Computed values

Within r²SCAN, Zr₂Ti₃Co₂ intermetallic in C2/m is found to have an absolute value of the nuclear quadrupole coupling constant of cobalt of 53.3 MHz and a highest Co NQR frequency of 11.1 MHz.

the aluminum sulfide Al₂S₃ in Fddd was studied in r2SCAN shifted to the HSE06 gap, where its calculated energy difference ΔE (absorption onset minus band gap) equals 0.86 eV, its absorption threshold for vertical transitions at α = 10 μm⁻¹ equals 4.23 eV, its absorption coefficient at 589 nm from direct transitions equals 0.00 per μm and its ideal solar conversion efficiency of a 0.5 micron thick PV cell without phonon-assisted absorption equals 2.1 %.